Computed values

crystal  symmetry  case  functional  Debye temperature from elastic constants [K]
MgSe2Te2Zn3  P3m1  -  vdW-DF-cx  203.8
ordered AgTe0.25S1.75  P1  -  DFT-PBEsol  184.9
AgBF4  Cmcm  -  DFT-PBEsol  182.8
CdF4Rb2  I4/mmm  -  DFT-PBEsol  240.3
Ag2BaF8Ti  P2/m  -  DFT-PBEsol  202.6
MgAs4  P21/c  -  BEEF-vdW  278.1
Sc2TiZn  P4/mmm  -  DFT-HSE06  438.6
Ge3HfO8  C2/m  -  DFT-r2SCAN  654.7
MgPbSe3Sn  Imm2  -  DFT-PBEsol  231.9
BeMg2O3  Cc  -  DFT-PBEsol  697.0
AlAu2Zn  P4/mmm  -  DFT-PBEsol  153.0
NaTaO2  P63/mmc  -  DFT (LDA)  545.6
KLu2O6Ta  C2/m  -  DFT-PBEsol  285.5
AlIn2N4Sc  Cmmm  -  DFT-PBEsol  621.2
GaAl3N2P2  Cmm2  -  DFT-HSE06  632.1
B4TaTi  Pmma  (2+2) SL  DFT-PBEsol  867.0